Simulation summary

DFT-r2SCAN run on orthorhombic silver indium telluride [Amm2] finished: electronic DOS in a window of about ±0.4 eV centered on the Fermi energy = 0.169 states/eV per atom, E − E(I-42d ordering) = 67.66 meV/atom
DFT (LDA) run on hexagonal Mn4SnC2As [P-6m2] (remark: not the ground state; without LO-TO splitting) finished: highest phonon wavenumber at q = 0 (without LO–TO splitting) = 631 cm^-1